Simulation summary

HSE06 run on NaKTeBrCl5 (P1) (remark: doubtful: it includes the strain energy of another functional's geometry) finished: energy of mixing from KNaTeBr6 and KNaTeCl6 in the P312 structure = 0.491 meV/atom
HSE06 run on Zn7S3SeTe3 (R3m) finished: formation energy = -0.74 eV/atom
PBEsol run on InKCs2Cl6 (R-3) finished: formation energy = -1.76 eV/atom
HSE06 run on SnAgTi (F-43m) (remark: not the ground state) finished: calculated band gap = 0.00 eV
HSE06 run on HgNaKF6 (P312) finished: calculated band gap = 0.00 eV
PBEsol run on WNiS4 (P2/c) finished: formation energy = -0.43 eV/atom
PBEsol run on Be3Mg3Se4Te2 (P3m1) finished: formation energy = -0.75 eV/atom
HISS run on ZnO, uniaxial strain ε = +2% along [11-20] finished: calculated smallest direct gap = 3.442 eV, energy relative to the unstrained cell = 2.041 meV/atom, uniaxial stress, positive in tension = 2.805 GPa; vs expt.: unstrained ZnO (P63mc): band gap = 3.37 eV (300 K)
HSE06 run on CdAg2GeS2Se2 (C2) finished: volume = 24.9 Å³/atom
optPBE-vdW run on LiO8 (F222) finished: volume = 10.6 Å³/atom
GFN1-xTB (tight binding) run on Al3Ga2As5 (I-4m2) finished: lowest optical phonon at the zone centre (negative if imaginary) = 49.18 cm⁻¹
r2SCAN+D3(BJ) run on TiSn2Te6 (P-3m1) finished: formation energy = -0.34 eV/atom
PET-MAD-S 1.6 (machine-learned potential) run on Cu3Mg3Ge (R-3m) finished: volume = 16.3 Å³/atom
r2SCAN run on wurtzite ZnTe (P63mc), -1.2% biaxial strain in the (0001) plane finished: energy relative to the unstrained cell = 2.905 meV/atom, mean in-plane stress, positive in tension = -1.323 GPa
PBEsol run on GeHf3O8 (P2/m) finished: volume = 11.6 Å³/atom
PBEsol run on Hg2BeSTe2 (P63mc) finished: volume = 27.1 Å³/atom
r2SCAN run on In2Ba (Imma) (remark: without LO-TO splitting) finished: highest zone-center phonon frequency = 137 cm-1
HSE12s+SOC run on MgNi2La (R-3m) finished: density of states within about 0.2 eV of the Fermi level = 0.460 states/eV per atom, mean Fermi velocity = 5.077 10⁵ m/s
WC run on GaBP2 (P-4m2) (remark: without LO-TO splitting) finished: highest zone-center phonon frequency = 670 cm-1
PBEsol run on Bi2Fe (I4/mcm) finished: volume = 22.2 Å³/atom
PBEsol run on AlGa2SbAs2 (C222) finished: volume = 19.8 Å³/atom
OFR2 run on GaAgZr (I4mm) finished: volume = 17.7 Å³/atom
r2SCAN run on AlNaI4 (I-4) (remark: doubtful) finished: hole mass (harmonic mean over directions) = 2.179 m_e
PBEsol run on SnTi2HfC4 (P3m1) finished: elastic Debye temperature = 385.8 K